We ran r²SCAN+rVV10 on monoclinic Ag₁₆Hg₈MnSn₇Se₃₂ [Cm, no. 8] and found that its bulk modulus is 47 GPa.

When LiTi3N4 [Cmmm] is calculated with DFT-r2SCAN, the bulk modulus is 243 GPa.

When monoclinic ordered Ta₀.₅Nb₂.₅C₂ [C2/m, no. 12] is calculated with r²SCAN+rVV10, the bulk modulus is 256 GPa.

When orthorhombic Mg₆Rh [Cmcm, no. 63] is calculated with DFT-r2SCAN, the bulk modulus is 53 GPa.